First-principles data

Compound, Functional, Remark, Result
SnO(001) on ScNiSb(100), r2SCAN+rVV10 with HSE06 band edges, -, valence band lineup (film measured from the substrate) -0.46 eV; conduction band lineup (film measured from the substrate) -0.57 eV
NbRu(101)/YIr₂(110), r2SCAN+rVV10, -, work of interfacial separation 4.47 J m⁻²; shortest interfacial contact distance 2.52 Å; work function of the film minus that of the substrate -0.11 eV
RhGe on top of AlGaSb₂(001), r2SCAN, -, interfacial energy γ 0.49 J m⁻²
ErAs(100)/Pd₅B₂(100), r2SCAN+rVV10, -, work of interfacial separation 2.03 J m⁻²; shortest interfacial contact distance 2.40 Å; work function of the film minus that of the substrate -0.41 eV
film of TiRu(100) on AgLaOS(001), r2SCAN+rVV10 with HSE06 band edges, this method failed a lab check: a barrier's change between two metals on one substrate, electron injection barrier 0.07 eV; hole injection barrier 2.32 eV
"CuAlTe₂(001) on CdSnP₂(100), coincidence cell 2", r2SCAN+rVV10, not checked against measurements, valence band lineup (film measured from the substrate) 0.87 eV; conduction band lineup (film measured from the substrate) 1.60 eV
"Ru2Si on Si(110), with segregated Er", r2SCAN with HSE06 band edges, this method failed its lab check; 4f levels left out, electron injection barrier 0.31 eV; hole injection barrier 0.81 eV
"SrZrO₃/PbSnO₃ interface, (001) orientation, at the in-plane lattice constant of PbSnO₃", a dielectric-dependent hybrid with spin–orbit coupling, this method failed a lab check: barrier for electrons, conduction band lineup (second layer measured from the first layer) -1.866 eV